{"compound": "amorphous InGaZnO4", "system": "Zn atom (bonded to 4 O at 1.88 to 2.04 Å), defect-free, quenched sample 1", "method": "LAK on r2SCAN geometries", "remark": "such values missed their lab check; a learned potential made the glass", "nuclear quadrupole coupling constant C_Q of ⁶⁷Zn [MHz]": -19.4}